{"compound": "rhombohedral molybdenum(IV) sulfide", "system": "shear strain of +4.5% between the [11-20] and [0001] directions", "method": "GFN1-xTB (tight binding)", "remark": "doubtful: it relaxed to a cell whose proportions differ from the given one's by over 8%", "average electron effective mass [m0]": 0.79, "measured": "MoS2 (P63/mmc): electron mass 0.85 m_e (approximate, electron-doped surface layer, density of order 1e13 cm-2, ARPES)"}
{"compound": "C2H7ClN4O4Te", "space_group": "P-1", "method": "optPBE-vdW", "average electron effective mass [m0]": 4.13}
{"compound": "C4H10Se", "space_group": "P21, #4", "system": "P = 1 GPa", "method": "optB88-vdW", "average electron effective mass [m0]": 1.02}
{"compound": "C10H10O2S2", "space_group": "C2/c, #15", "system": "+1.5% equibiaxial strain in (010)", "method": "r2SCAN+D3(BJ)", "average electron effective mass [m0]": 2.40}
{"compound": "CsCdIrCl6", "space_group": "P312, #149", "method": "HSEsol", "remark": "doubtful", "average electron effective mass [m0]": 3.13}
{"compound": "LiAgScAlSe4", "space_group": "Ama2", "method": "PBEsol", "average electron effective mass [m0]": 0.31}
{"compound": "MgBeZn4Se6", "space_group": "P3m1, #156", "method": "r2SCAN", "average electron effective mass [m0]": 0.16}
{"compound": "Li2AuTaSe2S2", "space_group": "Fmm2, #42", "method": "r2SCAN", "average electron effective mass [m0]": 0.37}
{"compound": "Ga4Al4Te3SeS4", "space_group": "P3m1, #156", "system": "-1.5% uniaxial deformation along [11-20]", "method": "HSE06+D3", "average electron effective mass [m0]": 0.52}
{"compound": "Au4In4TeSe7", "space_group": "Pm", "method": "r2SCAN", "average electron effective mass [m0]": 0.39}
{"compound": "C6H18BGaO", "space_group": "P21/c, #14", "system": "P = 2 GPa", "method": "rVV10", "average electron effective mass [m0]": 0.91}
{"compound": "K2NiF4-type Ca2GeO4", "space_group": "I4/mmm", "system": "-1.5% biaxial strain in the (001) plane", "method": "HSE06", "average electron effective mass [m0]": 0.41}
{"compound": "Zn3HgSe2Te2", "space_group": "Amm2, #38", "method": "r2SCAN", "average electron effective mass [m0]": 0.08}
{"compound": "KSnAs", "space_group": "P63mc, #186", "system": "+2% (10-10) biaxial strain, out-of-plane dimension fixed", "method": "LDA", "average electron effective mass [m0]": 0.11}
{"compound": "KCNS", "space_group": "Pbcm, #57", "system": "+1% uniaxial deformation along [100]", "method": "SCAN", "remark": "doubtful: the result may have an error that comes from the set-up or the analysis", "average electron effective mass [m0]": 1.02}
{"compound": "Y2TaNbO8", "space_group": "P2, #3", "method": "r2SCAN", "remark": "doubtful", "average electron effective mass [m0]": 3.80}
{"compound": "Ge6TiTe8", "space_group": "R-3, #148", "method": "LDA", "average electron effective mass [m0]": 0.42}
{"compound": "Rb3KBe2Pb2", "space_group": "Pm", "method": "PBEsol", "average electron effective mass [m0]": 0.19}
{"compound": "Cs3AuGe4", "space_group": "Pmmn, #59", "method": "r2SCAN", "average electron effective mass [m0]": 0.69}
{"compound": "Cs2SiS3", "space_group": "C2/m, #12", "system": "+2% uniaxial deformation along [100]", "method": "r2SCAN", "average electron effective mass [m0]": 1.42}
{"compound": "CsTlIn2ICl3", "space_group": "Cm, #8", "method": "TASK", "average electron effective mass [m0]": 0.95}
{"compound": "In4Ga2AlP7", "space_group": "R3m, #160", "system": "+0.5% uniaxial deformation along [1-100]", "method": "PBEsol", "average electron effective mass [m0]": 0.09}
{"compound": "Lu2TaNbN4O2", "space_group": "Pm, #6", "method": "r2SCAN", "average electron effective mass [m0]": 1.48}
{"compound": "Mg2Be4Se3Te3", "space_group": "P3m1, #156", "system": "fixed Cd2Be4Se3Te3 cell", "method": "PBEsol", "remark": "doubtful: two programs disagree under PBEsol", "average electron effective mass [m0]": 0.23}